RhCoZnSn [F-43m], (110) surface, 8.6 Å film
functional: MS-B86bl
magnetic moment: 0.3 μB per atom

WNiO4 [#14], (001) slab, 10.0 Å thick film
functional: DFT-r2SCAN
magnetic moment: 0.3 μB per atom

MnAsSe, (001) film, about 8 Å thick (on the ordered crystal's own axes)
functional: DFT-PBEsol
magnetic moment: 0.4 μB per atom

CrGe [#191], (10-10) slab, 5.7 Å thick film
functional: DFT-PBEsol
remark: doubtful
magnetic moment: 0.4 μB per atom

Mn3Fe4Co2Ni [Pmmm]
functional: DFT-PBEsol
remark: doubtful
magnetic moment: 0.3 μB per atom

AuCo2Zr3 [#123]
functional: DFT-PBEsol
magnetic moment: 0.0 μB per atom

MnInScSe3 [#63], (110) slab, 3.7 Å thick film
functional: DFT-r2SCAN
remark: not the ground state
magnetic moment: 0.8 μB per atom

CoAl3 [P-3m1], (11-20) surface, 8.4 Å film
functional: DFT-PBEsol
magnetic moment: 0.1 μB per atom